{"compound": "Ta5W4Cu", "space_group": "#123", "system": "(110)-oriented surface, 6.8-Å-thick slab", "method": "PET-MAD-S 1.6 (machine-learned potential)", "surface formation energy [J/m²]": 2.94}
{"compound": "Ga3N2P", "space_group": "#156", "system": "(11-20)-oriented surface, 6.8-Å-thick slab", "method": "r²SCAN+D3(BJ)-ATM", "surface formation energy [J/m²]": 0.91}
{"compound": "MgMnBi2S4Cl2", "space_group": "#12", "system": "(010)-oriented surface, 7.7-Å-thick slab", "method": "r²SCAN+rVV10", "remark": "not the ground state; doubtful: it includes the strain energy of another functional's geometry", "surface formation energy [J/m²]": 0.55}
{"compound": "Fe3Pt4Ni2", "space_group": "#12", "system": "(100)-oriented surface, 15.7-Å-thick slab", "method": "r²SCAN+rVV10", "remark": "doubtful: it includes the strain energy of another functional's geometry", "surface formation energy [J/m²]": 2.52}
{"compound": "VNbO4", "space_group": "#15", "system": "(010)-oriented surface, 10.0-Å-thick slab", "method": "PBEsol", "surface formation energy [J/m²]": 0.49}
{"compound": "Ti2Pd2Sn", "space_group": "#166", "system": "(10-11)-oriented surface, 7.4-Å-thick slab", "method": "r2SCAN", "surface formation energy [J/m²]": 1.72}
{"compound": "Mg2CdS3", "space_group": "#43", "system": "(010)-oriented surface, 12.1-Å-thick slab", "method": "PET-OMAD-S (machine-learned potential)", "surface formation energy [J/m²]": 0.52}
{"compound": "L21 ScPd2Al", "system": "(110)-oriented surface, 8.9-Å-thick slab", "method": "PBEsol", "surface formation energy [J/m²]": 1.43}
{"compound": "ScNb2O6", "space_group": "#14", "system": "(001)-oriented surface, 11.3-Å-thick slab", "method": "PBEsol", "surface formation energy [J/m²]": 0.91}
{"compound": "Cu7Al3", "space_group": "#12", "system": "(110)-oriented surface, 10.7-Å-thick slab", "method": "LDA", "remark": "doubtful: it includes the strain energy of another functional's geometry", "surface formation energy [J/m²]": 1.92}
{"compound": "AuAgIn4", "space_group": "#123", "system": "(101)-oriented surface, 7.6-Å-thick slab", "method": "HSE06", "remark": "doubtful: it includes the strain energy of another functional's geometry", "surface formation energy [J/m²]": 0.59}
{"compound": "Sc3Rh", "space_group": "#62", "system": "(001)-oriented surface, 9.0-Å-thick slab", "method": "r2SCAN", "surface formation energy [J/m²]": 1.47}
{"compound": "La5NS4", "space_group": "I4/mmm", "system": "(110) surface, 8.6 Å film", "method": "r2SCAN", "surface formation energy [J/m²]": 0.53}
{"compound": "scandium monoxide", "space_group": "#166", "system": "(11-20)-oriented surface, 4.9-Å-thick slab", "method": "HISS", "remark": "doubtful: it includes the strain energy of another functional's geometry", "surface formation energy [J/m²]": 1.30}
{"compound": "Ba2Sr8Mg", "space_group": "#12", "system": "(110)-oriented surface, 18.2-Å-thick slab", "method": "r²SCAN+SOC", "remark": "doubtful: it includes the strain energy of another functional's geometry", "surface formation energy [J/m²]": 0.40}
{"compound": "BaCuSeF", "space_group": "#129", "system": "(100)-oriented surface, 4.2-Å-thick slab", "method": "PBEsol", "surface formation energy [J/m²]": 0.53}